Computed values

At the r²SCAN+rVV10 level, ordered TiTa0.5Nb0.5 (space group #71) shows a net moment of 0.52 μB per atom.

According to DFT (r2SCAN), CaLu2O4 (space group #63) has a density of 8.08 g/cm³, an energy above competing phases of 44 meV/atom and a cohesive energy of 6.79 eV/atom. Experiment gives CaLu2O4 (CaFe2O4 type, Pnma) a density of 8.09 g/cm³ (single crystal, X-ray diffraction).